Calculated properties

beta-MgCl2 in P-3m1, +0.5% biaxial strain in the (0001) plane
functional: rVV10
remark: without LO-TO splitting
highest-frequency Γ mode without LO–TO splitting: 328 cm⁻¹

Rb2CuCl4 (rubidium tetrachlorocuprate) in Cmce, biaxial ε_∥ = +1%, (001) plane
functional: GGA-PBEsol
net spin moment: 0.1 μB per atom

WSnTe4 in P3m1
functional: r2SCAN+rVV10
cell volume per atom: 29 Å³ per atom

ordered Ge1.5Si1.5N4 in R-3m
functional: PET-OMAD-S+D3(BJ) (machine-learned potential)
remark: without LO-TO splitting
highest-frequency Γ mode without LO–TO splitting: 923 cm⁻¹